Calculated properties

1. intermetallic Ru4Co (space group P-3m1): PET-OMat-S (machine-learned potential) C44 134.2 GPa, VRH Poisson's ratio 0.255, polycrystalline P-wave velocity 6.400 km s⁻¹, S-wave velocity of the polycrystalline material 3.672 km s⁻¹, Debye temperature from elastic wave velocities 512.6 K
2. HfZrCN (space group Cm), -1.6% uniaxial strain along [100]: PET-OMAD-S (machine-learned potential) volume 11.9 A^3/atom
3. KCoO2 (space group I-4), -0.75% biaxial strain in the (001) plane: PBE cell length a 5.721 Å, c 7.383 Å, density ρ 3.574 g/cm3, avg. NN distance rNN 2.068 Å, shortest K–X distance (X in the first shell) 2.755 Å, longest K–neighbour distance in the first coordination sphere 2.755 Å [experimental value: unstrained KCoO2 (tetragonal, P4/nmm): density 3.65 g/cm³ (powder, directly measured, not X-ray density)]
4. Cr3Co3Ge2 (chromium cobalt germanide) (space group P-6m2): MACE-MPA-0 (machine-learned potential) frequency of the lowest Γ-point optical mode (negative values denote imaginary frequencies) 76.24 cm⁻¹
5. ZrSi5N8 (space group Pm): MACE-MPA-0 (machine-learned potential) frequency of the lowest Γ-point optical mode (negative values denote imaginary frequencies) 40.12 cm⁻¹
6. TaWSe4 (tantalum tungsten selenide) (space group P-3m1): rev-vdW-DF2 electronic density of states near the Fermi level (within about 0.4 eV) 0.369 states/eV per atom
7. InGaAl2N4 (indium gallium aluminum nitride) (space group P3m1): PBEsol reciprocal of the direction-averaged inverse hole effective mass 0.652 mₑ
8. Hf2ZrC3 (space group Cmcm), -2.4% biaxial strain in the (001) plane: r2SCAN electronic density of states near the Fermi level (within about 0.4 eV) 0.117 states/eV per atom